Computed values

In$_4$GaB$_3$Sb$_8$ [P3m1] | MS-B86bl (remark: doubtful: the cell isn't fully relaxed) | mixing energy relative to InBSb$_2$ and InGaSb$_2$ in the P3m1 structure 2.451 meV atom⁻¹